DFT results

Formula	Symmetry	System	Functional	Remark	Calculated band gap [eV]	experiment
alpha-tin(II) sulfide	Pnma	(010) surface, 4.0 Å thick film	GLLB-SC	-	2.49	bulk SnS (orthorhombic, Pnma): band gap = 1.08 eV (single crystal, 300 K, indirect, optical absorption)
HfTiSi2	P21/m	(110) surface, 6.0 Å film	PW91	-	0.00	-
FeNiB2 (iron nickel boride)	Pmn21	(010) surface, 10.4 Å thick film	r²SCAN	doubtful	0.00	-
aluminum arsenide	-	slab model of the (10-10) surface, thickness ≈ 14 Å, P substituted for the outermost As	PBEsol	-	1.50	-
MgHf2O5 (magnesium hafnium oxide)	Cmcm	-	HSEsol	-	6.29	-
chalcopyrite copper gallium selenide	-	-	MS2	-	0.43	band gap = 1.68 eV (chalcopyrite)
LaBiAl2O6 (lanthanum bismuth aluminum oxide)	P4/mmm	-	HSE06@PBE	-	4.60	-
silicon-XII	-	-	PBEsol	-	0.00	Si (α): band gap = 1.1 eV
zinc-blende indium(III) phosphide	-	(110) surface, 8.3 Å thick film	PBEsol+D3(BJ)	-	1.27	bulk InP (F-43m): band gap = 1.35 eV (300 K)
Cd4Se3S	P-43m	-	PBEsol	-	0.55	-
MgBaBO3F	P-6	-	rSCAN	-	4.61	-
CaMg2WO6 (calcium magnesium tungsten oxide)	P21/c	-	HSE06@PBE	-	4.88	-
Sr2HfZrO6	I4/m	-	PBE	-	3.93	-
Pb5S2Se2Te	R-3m	-	HSE03	-	0.64	-
GaIn2As2Sb	Imm2	(100) surface, 4.3 Å thick film	vdW-DF2	-	1.35	-
HZO	P21/m	-	HSE06@PBE	-	6.27	-